According to HSE06 + spin-orbit coupling, n-type conduction in Ba<sub>4</sub>CaF<sub>10</sub> (space group I4/m, No. 87) has a 600 K Seebeck coefficient when doped to 1e+18 carriers per cubic centimeter of -504 μV/K, a 600 K Seebeck coefficient when doped to 1e+19 carriers per cubic centimeter of -308 μV/K, a 600 K Seebeck coefficient when doped to 1e+20 carriers per cubic centimeter of -136 μV/K and a 600 K Seebeck coefficient when doped to 1e+21 carriers per cubic centimeter of -50 μV/K.
According to r²SCAN + spin-orbit coupling, n-type conduction in MgGa<sub>2</sub>SnAs<sub>4</sub> (space group I-42m, No. 121) has a 600 K Seebeck coefficient when doped to 1e+18 carriers per cubic centimeter of -259 μV/K, a 600 K Seebeck coefficient when doped to 1e+19 carriers per cubic centimeter of -122 μV/K and a 600 K Seebeck coefficient when doped to 1e+20 carriers per cubic centimeter of -94 μV/K.
At the HSE06 + spin-orbit coupling level, mobile holes (h⁺) in Li<sub>2</sub>CeP<sub>2</sub> (space group P-3m1, No. 164) shows a 600 K Seebeck coefficient when doped to 1e+18 carriers per cubic centimeter of 738 μV/K, a 600 K Seebeck coefficient when doped to 1e+19 carriers per cubic centimeter of 540 μV/K, a 600 K Seebeck coefficient when doped to 1e+20 carriers per cubic centimeter of 347 μV/K and a 600 K Seebeck coefficient when doped to 1e+21 carriers per cubic centimeter of 186 μV/K.
According to r²SCAN + spin-orbit coupling, mobile holes (h⁺) in Ca<sub>2</sub>BiF (space group P2<sub>1</sub>/c, No. 14) (remark: The undoped crystal's own electrons and holes change the coefficient by 10 μV/K or more up to 10¹⁸ per cm³ at 900 K, and the second set's often at heavier doping and lower temperature too. Those values hang on the gap, and on giving electrons and holes the same relaxation time. r2SCAN usually makes a gap too narrow) has a 600 K Seebeck coefficient when doped to 1e+18 carriers per cubic centimeter of 528 μV/K, a 600 K Seebeck coefficient when doped to 1e+19 carriers per cubic centimeter of 332 μV/K, a 600 K Seebeck coefficient when doped to 1e+20 carriers per cubic centimeter of 152 μV/K and a 600 K Seebeck coefficient when doped to 1e+21 carriers per cubic centimeter of 59 μV/K.